Simulation summary

- LaAsO3 (R3m, No. 160): r2SCAN meta-GGA number of 5d electrons per lanthanum atom in filled states 1.1, mean energy of the filled lanthanum 5d states measured from the valence band edge -2.53 eV, number of 4f electrons per lanthanum atom in filled states 0.2, mean energy of the filled lanthanum 4f states measured from the valence band edge -1.75 eV, number of 4s electrons per arsenic atom in filled states 1.3, mean energy of the filled arsenic 4s states measured from the valence band edge -6.41 eV
- Ru3CoAs8 (P2/m, No. 10): r2SCAN meta-GGA number of 3d electrons per cobalt atom in filled states 7.9, Co 3d-band center vs. E_F (occupied states) -2.00 eV, number of 4d electrons per ruthenium atom in filled states 7.3, Ru 4d-band center vs. E_F (occupied states) -2.86 eV, number of 4s electrons per arsenic atom in filled states 1.6, As 4s-band center vs. E_F (occupied states) -11.37 eV
- FeYF6 (R-3, No. 148): r2SCAN+U number of 4d electrons per yttrium atom in filled states 0.9, mean energy of the filled yttrium 4d states measured from the valence band edge -2.28 eV, number of 3d electrons per iron atom in filled states 5.5, mean energy of the filled iron 3d states measured from the valence band edge -4.73 eV, number of 2p electrons per fluorine atom in filled states 5.6, mean energy of the filled fluorine 2p states measured from the valence band edge -1.74 eV
- UTl2LiCl6 (P21/c, No. 14): r2SCAN+U number of 6s electrons per thallium atom in filled states 2.0, mean energy of the filled thallium 6s states measured from the valence band edge -5.29 eV, number of 6p electrons per thallium atom in filled states 0.6, number of 6d electrons per uranium atom in filled states 1.7, number of 5f electrons per uranium atom in filled states 3.2, mean energy of the filled uranium 5f states measured from the valence band edge -0.09 eV